First-principles data

Ru(CO)5 adsorbed on Ru(0001) precovered with 10.1 H per nm², 1.59 nm² cell
functional: RPBE//rev-vdW-DF2
remark: the same calculation in rev-vdW-DF2 missed its lab check on clean surfaces; a ligand is bound by another atom than usual; an adsorbed state may be short-lived; it may split as it lands; the search may have missed a lower arrangement of the layer
change in adsorption energy from the clean surface (positive if weaker): 0.69 eV

adsorbed HCOO on Mo(110) with preadsorbed (CH3)3CN at 1.7 per nm², surface cell area 1.75 nm²
functional: RPBE//rev-vdW-DF2
remark: the same calculation in rev-vdW-DF2 missed its lab check on clean surfaces; the clean surface's cell may differ in width
change in adsorption energy from the clean surface (positive if weaker): -0.10 eV

Rh(EtCp)(chd) adsorbed on Rh(111) precovered with 7.6 O per nm², 1.57 nm² cell, chd: 1,3-cyclohexadiene
functional: optB88-vdW//rev-vdW-DF2
remark: the same calculation in rev-vdW-DF2 missed its lab check on clean surfaces; the layer rearranges into a lower form than its reference; includes a transfer of charge that depends on the cell, and is probably overstated; the layer has a lower arrangement that the search missed; the search may have missed a lower arrangement of the layer; it binds differently on the clean surface
change in adsorption energy from the clean surface (positive if weaker): 0.00 eV

SiH3N(CH3)2 adsorbed on the N(CH3)2-precovered (3.4 nm⁻²), Co/Si-terminated CoSi(100) surface, surface cell area 1.17 nm²
functional: optB88-vdW//rev-vdW-DF2
remark: the same calculation in rev-vdW-DF2 missed its lab check on clean surfaces; the layer rearranges into a higher form than its reference, and a lower one may exist; it may split as it lands; an adsorbed state may be short-lived
change in adsorption energy from the clean surface (positive if weaker): 0.83 eV

SiH(CH3)3 adsorbed on Ir(111) precovered with 3.1 acac per nm², 1.61 nm² cell, acac: acetylacetonate
functional: optB88-vdW//rev-vdW-DF2
remark: the same calculation in rev-vdW-DF2 missed its lab check on clean surfaces; it may split as it lands; the layer has a lower arrangement that the search missed; the search may have missed a lower arrangement of the layer; the clean surface's cell may differ in width
change in adsorption energy from the clean surface (positive if weaker): 0.06 eV